Compound	Space group	Theory	Abbe number	Spread of the onset of absorption between polarisations [eV]	Electronic permittivity by independent particles	Limiting solar efficiency of a film 500 nm thick [%]	Absorption coefficient at 589 nm [per μm]
fergusonite lanthanum orthoniobate	-	r2SCAN with independent particles and HSE06's gap	35.5	0.29	4.32	0.0	0.00
Li2Tl12TiNb6O24	C2/m, no. 12	r2SCAN with independent particles and HSE06's gap	13.8	0.25	4.44	1.6	0.00
YSiHBrF3	Cmcm, no. 63	r2SCAN with independent particles and HSE06's gap	16.3	2.78	2.75	1.2	0.00
Mg2AsI6Br	P-3, no. 147	r2SCAN with independent particles and HSE06's gap	13.4	0.10	3.73	1.7	0.00